First-principles data

We ran r2SCAN on the tetragonal CeAg2Ge2(103) surface [I4/mmm, #139] (Ag termination above Ge) and found that its work function is 3.87 eV.
When the (111) surface of Co20Al3B6 [Fm-3m] (ending in Al over 3 B) is calculated with r2SCAN, the work function is 5.18 eV.